DFT results

trigonal Bi4In2S9 in P-3c1 / r2SCAN+rVV10 / thermal pressure at 300 K (a): 2.2 MPa/K / thermal pressure at 300 K (b): 2.2 MPa/K / thermal pressure at 300 K (c): 2.1 MPa/K
triclinic BaDyFe4O7 in P1 / r2SCAN+U and HSE06 / largest shear thickness coupling k2: 16.4 % / largest clamped film e31f: 1.95 C/m² / largest harvesting figure: 19.2 GPa
monoclinic Ba6PdSe5 in C2/m, calculated at 600 K / r2SCAN+rVV10 / frequency below which heat is carried (50%): 41 cm-1 / frequency below which heat is carried (90%): 89 cm-1
CaLaMnMoO6 in Pc / r2SCAN+U / rms displacement at 298 K (Ca, a): 0.090 Å / rms displacement at 298 K (Ca, b): 0.085 Å / rms displacement at 298 K (Ca, c): 0.098 Å / rms displacement at 298 K (La, a): 0.084 Å / rms displacement at 298 K (La, b): 0.080 Å / rms displacement at 298 K (La, c): 0.082 Å
β-Li3PO4, calculated at 300 K / DFT (r2SCAN) / median free path (heat carriers): 56 nm / median speed (heat carriers): 4.0 km/s / median lifetime (heat carriers): 13 ps
Sr2CaTe3 in Immm / r2SCAN+rVV10 / rms displacement along one axis at 298 K (Sr): 0.107 Å / rms displacement along one axis at 298 K (Ca): 0.115 Å / rms displacement along one axis at 298 K (Te): 0.104 Å
orthorhombic ordered Mg0.5Cd0.5Te in Pmn2_1, p-type carriers / r2SCAN with spin–orbit coupling / Seebeck coefficient at 600 K (doping 1e+18 per cm³): 596 μV/K / Seebeck coefficient at 600 K (doping 1e+19 per cm³): 399 μV/K / Seebeck coefficient at 600 K (doping 1e+20 per cm³): 217 μV/K / Seebeck coefficient at 600 K (doping 1e+21 per cm³): 72 μV/K
orthorhombic LaScSe3 in Pnma / r2SCAN+rVV10 / vibrational free energy (50 K): 26 meV/atom / vibrational free energy (100 K): 21 meV/atom / vibrational free energy (200 K): -1 meV/atom / vibrational free energy (298 K): -34 meV/atom / vibrational free energy (600 K): -180 meV/atom / vibrational free energy (1000 K): -432 meV/atom
α-Ga4GeO8 in C2/m / DFT (r2SCAN) / specific heat at 300 K: 0.492 J/(g K)
monoclinic Li2NbO3 in C2/m / DFT (r2SCAN) / rms displacement along one axis at 0 K (Li): 0.095 Å / rms displacement along one axis at 0 K (Nb): 0.032 Å / rms displacement along one axis at 0 K (O): 0.055 Å
CaZrN2 in R-3m, holes / r2SCAN with spin–orbit coupling (remark: The undoped crystal's own electrons and holes change the coefficient by 10 μV/K or more up to 10¹⁸ per cm³ at 900 K, and the second set's often at heavier doping and lower temperature too. Those values hang on the gap, and on giving electrons and holes the same relaxation time. r2SCAN usually makes a gap too narrow. HSE06 gives these bands a gap of 1.38 eV) / highest power factor over relaxation time (300 K): 6.4 ×10¹⁰ W/(m K² s) / highest power factor over relaxation time (600 K): 20 ×10¹⁰ W/(m K² s) / highest power factor over relaxation time (900 K): 48 ×10¹⁰ W/(m K² s)
YTiO3F in C2/m, electrons / r2SCAN with spin–orbit coupling (remark: The electrons are so heavy that they may hop rather than move in bands, which the calculation assumes) / Seebeck coefficient at 300 K (doping 1e+18 per cm³): -746 μV/K / Seebeck coefficient at 300 K (doping 1e+19 per cm³): -547 μV/K / Seebeck coefficient at 300 K (doping 1e+20 per cm³): -348 μV/K / Seebeck coefficient at 300 K (doping 1e+21 per cm³): -143 μV/K